First-principles data

With BLYP, we obtain for the (110) face of dialuminum triselenide (Al$_2$Se$_3$) (Imm2) (d$_{slab}$ = 18.1 Å) (remark: doubtful: it includes the strain energy of another functional's geometry) a surface energy σ of 0.25 J m-2. With r2SCAN, we obtain for neutral $\mathrm{V_{Sn}}$ in Ba$_3$MnO$_9$Sn$_2$ (P$\bar{3}$m1) (supercell of 30 atoms) a mean outward NN displacement Δr around the defect of 0.167 angstrom and a max. displacement of host atoms of 0.218 angstrom. Calculations on the (010) face of BiO$_8$SbY$_2$ (Cmmm) (d$_{slab}$ = 7.2 Å) with mTASK yield an electron affinity χ of 5.34 eV. With PBEsol, we obtain for the (101) face of Br$_2$Cl$_4$K$_2$S (I4/m) (d$_{slab}$ = 5.7 Å) an ionization potential of 6.40 eV. Calculations on the (001) face of Fe$_2$Pt$_2$V (C2/m) (d$_{slab}$ = 8.5 Å) with SevenNet-l3i5 (machine-learned potential) yield a surface energy σ of 2.23 J m-2. Calculations on the (010) surface of Pt4Pd3 (Immm) (3.9 Å film) with EAM (force field) yield a surface energy σ of 2.12 J m-2. Calculations on a (10$\bar{1}$0)-oriented film of FeHf$_2$Mn$_3$ (~12 Å thick, indexed on the ordered crystal's axes, outermost Mn replaced by Ti) with BLYP yield a magnetic moment of 0.42 μB per atom. With HSE12s, we obtain for the (001) face of Cr$_4$S$_8$Sn (F$\bar{4}$3m) (d$_{slab}$ = 10.0 Å) a calculated band gap E$_g$ of 0.85 eV. With r²SCAN+D3(BJ), we obtain for BeS$_2$Zn (I$\bar{4}$2d) an electron band mass of 0.39 m₀. Calculations on neutral $\mathrm{Cu_{Zn}}$ in CuLa$_4$Zn (P4/mmm) (supercell of 24 atoms) with r²SCAN+SOC yield a density of states N(E) averaged over approximately E$_F$ ± 0.4 eV of 1.224 states/eV per atom. With PET-MAD-S 1.6 (machine-learned potential), we obtain for AsRu$_5$Ta$_2$ (Pbam) a volume of 14.6 Å³/atom. Calculations on the (10-10) surface of V2CrB6 (P6/mmm) (17.8 Å film) with rMS-RPBEl (remark: doubtful) yield a work function φ of 5.13 eV. With PBEsol, we obtain for La$_2$Mg (I4/mmm) a density of states N(E) averaged over approximately E$_F$ ± 0.4 eV of 1.197 states/eV per atom. Calculations on the (100) face of ordered In$_{0.5}$Al$_{0.5}$S (C2) (d$_{slab}$ = 15.0 Å) with PBEsol yield an electron affinity χ of 3.47 eV. Calculations on Pd$_2$TiZn (I4/mmm) with r2SCAN yield an a of 3.953 angstrom and a cell length c of 7.441 angstrom. With PBEsol+DMFT, we obtain for MnCoPt2Pd2Ni10 (I4/mmm) a largest long-lived d-shell local moment in the paramagnetic state of 3.758 Bohr magnetons and a maximum instantaneous local moment of a d shell of 3.882 Bohr magnetons. Calculations on the (100) face of ordered CdS$_{0.4}$Te$_{0.6}$ (Imm2) (d$_{slab}$ = 4.4 Å) with LDA yield an electron affinity χ of 3.74 eV. With PBEsol, we obtain for a (110)-oriented film of La$_2$Sr (≈8 Å thick, Sr → Eu substitution at the outermost Sr sites) a spin polarisation near the Fermi level of 13.68 % and a max. atomic spin moment m$_s$ of 7.149 Bohr magnetons. With TASK, we obtain for neutral $\mathrm{Cu_{i}}$ in AgAuF$_6$ (P312) (supercell of 24 atoms) a net spin magnetization integrated over the cell of 1 Bohr magnetons and a max. atomic spin moment m$_s$ of 0.626 Bohr magnetons. With HISS, we obtain for $\mathrm{Al_{Co}}$ in AgAu$_2$CoIn (P3m1) (substitution level 1/6) (remark: doubtful) a net spin magnetization integrated over the cell of 10.66 Bohr magnetons. Calculations on $\mathrm{Hg_{Zn}}$ in ordered Cd$_{0.5}$Zn$_{0.5}$Te (P3m1) (substitution level 1/9) with SevenNet-l3i5 (machine-learned potential) yield a substitutional energy of 0.56 eV. With HSE06, we obtain for neutral $\mathrm{Al_{Ga}}$ in ordered FeGa$_{0.5}$Al$_{0.5}$ (Fm$\bar{3}$m) (32-atom cell, chemical potentials of the pure elements) (remark: doubtful: it includes the strain energy of another functional's geometry) an E$_f$ of -4.31 eV. Calculations on the (10$\bar{1}$0) face of MgPtSc (P$\bar{6}$2m) (d$_{slab}$ = 18.4 Å) with HSE06 yield a density of states N(E) averaged over approximately E$_F$ ± 0.2 eV of 0.545 states/eV per atom. With HSE06, we obtain for the tetragonal FeIrPt₆ (100) surface (I4/mmm, no. 139) (thickness t = 9.6 Å) (remark: doubtful: it includes the strain energy of another functional's geometry) a surface energy σ of 2.32 J m-2.